r2SCAN+rVV10 run on clean distorted cubic-phase TaN(100), reaction butanal → C4H7O* + H* (by C-H scission, with the H going to the surface's N), A = 1.54 nm² per cell (remark: its electronic state is in doubt; the ideal slab's distortion is peculiar to this cell) finished: interatomic distance across the newly formed H–N bond in the relaxed product = 1.02 Å